First-principles data

Within r²SCAN, Ge6SiC in P3m1 (+1.5% biaxial strain in the (0001) plane) (remark: without LO-TO splitting) is found to have a top zone-centre optical mode of 643 1/cm.